Computed values

Formula, System, Method, "WBO(Ge–O, ligand phenolic)", Lowest Ge–OH WBI, Largest Ge–hydroxide Wiberg bond order, Ge–OH2 Wiberg bond index
aqueous-phase [Ge(C₆H₅O)(OH)₃(H₂O)], "trigonal bipyramidal, singlet, ligand bound by 1 phenolic O; ligand, in any protonation state: phenolate", ωB97M-V/SMD//B3LYP-D4 with no outer waters, 0.62, 0.75, 0.76, 0.25